First-principles data

Ir2RuCuAl8 [Cmmm] by DFT (PBEsol) => crystallographic density D_x 6.359 g/cm^3, average nearest-neighbour interatomic distance 2.522 angstrom, cell length a 5.562 angstrom, unit-cell parameter b 8.480 angstrom, lattice parameter c 8.470 angstrom, avg. NN distance at the Ru site (10 neighbors) 2.573 angstrom
zincblende GaN by DFT (PBE) => crystallographic density D_x 5.911 g/cm^3, average nearest-neighbour interatomic distance 1.969 angstrom, cell length a 4.548 angstrom, minimum pair distance r_min around Ga sites 1.969 angstrom [measured: density 6.095 g/cm³ (zincblende), a = 4.52 Å (β)]
PbTiO3 [R32] by DFT (PBE) => crystallographic density D_x 7.220 g/cm^3, average nearest-neighbour interatomic distance 2.066 angstrom, cell length a 5.770 angstrom, lattice parameter c 14.51 angstrom, avg. NN distance at the Ti site (6 neighbors) 2.016 angstrom [measured: PbTiO3 (P4mm): density 7.9 g/cm³ (single crystal)]
BaFe2HfO6 [P4/mmm] by DFT (PBEsol) => crystallographic density D_x 8.303 g/cm^3, average nearest-neighbour interatomic distance 2.007 angstrom, cell length a 3.747 angstrom, lattice parameter c 7.455 angstrom, avg. NN distance at the Fe site (6 neighbors) 1.889 angstrom